First-principles data

As2In5P3 [C2], (100) slab, thickness t = 18.8 Å
functional: optB88-vdW
IP: 4.5 eV

orthorhombic copper cadmium germanium sulfide, Au substituting for Cd (Au_Cd), substitution level 1/4
functional: MACE-MPA-0+D3(BJ) (machine-learned potential)
energy of substitution: 1.5 eV

InKO2 [P63/mmc]
functional: HISS
remark: doubtful
reciprocal of the direction-averaged inverse hole effective mass: 1.599 m_e

Sn4S6SeTe [Cm], In substituting for Sn (next to 5 S and 1 Te), 1 in 8
functional: r²SCAN+rVV10
calculated gap between the highest occupied and lowest unoccupied levels: 0.000 eV

AsIn7Sb6 [R3m], neutral Sb-site vacancy (V_Sb) (site 5 of 6), 42-site supercell
functional: HSE06
density of states N(E) averaged over approximately E_F ± 0.4 eV: 0.089 states/eV per atom

BaCa8Sr4 [C2/m], (110) slab, thickness t = 10.3 Å
functional: GGA-PBEsol
specific surface energy: 0.5 J/m2

F3FrPb [R3c], In substituting for Pb (In_Pb), substitution level 1/6
functional: optPBE-vdW
remark: doubtful
energy of substitution: 1.0 eV

Ta5Sb4 [I4/m], neutral Ta vacancy (13-fold site), 27-atom cell, Sb-rich
functional: r²SCAN
formation enthalpy: 1.4 eV

CrGeO4 [I41md], (110) slab, thickness t = 4.4 Å
functional: BEEF-vdW
remark: doubtful: it includes the strain energy of another functional's geometry
specific surface energy: 0.9 J/m2

C5Zr6 [C2/m], neutral C-site vacancy (V_C) (site 3 of 3), in the carbon-rich limit, using a cell of 33 atoms
functional: HSE06
remark: doubtful: it includes the strain energy of another functional's geometry
formation enthalpy: 2.0 eV

CaCuMg5Zn [Imm2]
functional: LDA
density of states N(E) averaged over approximately E_F ± 0.4 eV: 0.453 states/eV per atom

AsGaNi5 [P4/mmm], Si substituting for As (Si_As), substitution level 1/4
functional: r²SCAN
density of states N(E) averaged over approximately E_F ± 0.4 eV: 0.601 states/eV per atom

Ga4TbTi2 [I4/mmm], (101) slab, thickness t = 4.2 Å
functional: GGA-PBEsol
density of states N(E) averaged over approximately E_F ± 0.2 eV: 1.861 states/eV per atom
spin polarization around the Fermi energy: -45.20 %
maximum spin magnetic moment on a single atom: 5.960 Bohr magnetons

PtTe2 [Pa-3], neutral Te interstitial, 24-atom cell, Pt-rich
functional: GGA-PBEsol
remark: doubtful
formation enthalpy: 4.3 eV

Sc3Se [P1], neutral C interstitial defect (C_i), in the scandium-rich limit, using a cell of 32 atoms
functional: PET-OMat-S (machine-learned potential)
formation enthalpy: -0.4 eV

Co3La3Sb [P63/m], (0001) slab, thickness t = 4.2 Å
functional: GGA-PBEsol
calculated E_gap: 0.0 eV

V4W5 [C2/m]
functional: r²SCAN+rVV10
density of states N(E) averaged over approximately E_F ± 0.2 eV: 0.689 states/eV per atom

Zr4CN [I41md]
functional: HSE06
calculated E_gap: 0.0 eV

Sb2Se3Sn6Te [P-1], neutral Sb self-interstitial (Sb_i), vs. pure elements, 36 atoms/cell
functional: GGA-PBEsol
remark: doubtful
formation enthalpy: 1.1 eV

AlCa2Zn3 [Cm], (010) slab, thickness t = 4.5 Å
functional: r²SCAN
nearest-neighbor distance averaged over all atoms: 2.697 Å
film thickness (nucleus to nucleus): 2.413 Å
minimum interatomic distance: 2.487 Å

Ag2Ba2Se5Th [C2/m]
functional: HSE06
calculated minimum vertical band gap: 2.098 eV

AgSn4 [P4/nbm]
functional: GGA-PBEsol
mean atomic volume: 25 Å3/atom

HfPtSi [P21/m], (010) slab, thickness t = 3.9 Å
functional: PET-OMat-S (machine-learned potential)
specific surface energy: 2.0 J/m2

LaPd4Sn2 [P42/mnm]
functional: GGA-PBEsol
lowest ω_opt(Γ) (< 0 if imaginary): 43.84 cm^-1

IrNiCu2 [P4mm], (110) surface, 3.7 Å film
functional: r²SCAN+rVV10
density of states N(E) averaged over approximately E_F ± 0.2 eV: 0.754 states/eV per atom
spin polarization around the Fermi energy: -34.21 %
maximum spin magnetic moment on a single atom: 0.992 Bohr magnetons

Ag2Pt [P2/m], (100) slab, thickness t = 13.9 Å
functional: r²SCAN
specific surface energy: 1.1 J/m2

neptunium phosphide (NpP) [Fm-3m], Ta substituting for Np (Ta_Np), substitution level 1/16
functional: HSE06
density of states N(E) averaged over approximately E_F ± 0.4 eV: 0.383 states/eV per atom
spin polarization around the Fermi energy: 48.51 %
total magnetic moment per cell: 56.09 Bohr magnetons
maximum spin magnetic moment on a single atom: 3.399 Bohr magnetons

Sc3Ir2Zn [P4/mmm], (110) surface, 6.7 Å film
functional: SG4
remark: doubtful
density of states N(E) averaged over approximately E_F ± 0.2 eV: 0.727 states/eV per atom

Au2Co2Cu4Ru [Immm]
functional: r²SCAN
remark: doubtful: the cell and its end members may not have kept one structure
enthalpy of mixing ΔH_mix from the I4/mmm end members RuCu4Au4 and RuCo4Cu4: 47.76 meV atom⁻¹

Nb3Se4 [P63/m], (0001) surface, 6.9 Å film
functional: r²SCAN
nearest-neighbor distance averaged over all atoms: 2.516 Å
film thickness (nucleus to nucleus): 5.799 Å
minimum interatomic distance: 2.427 Å

Al4LaNb2 [I4/mmm], (100) slab, thickness t = 7.0 Å
functional: PET-MAD-S 1.6 (machine-learned potential)
specific surface energy: 1.7 J/m2

BCl2H8InNa4O8 [P-4m2]
functional: SevenNet-l3i5 (machine-learned potential)
formation energy per atom: -1.5 eV/atom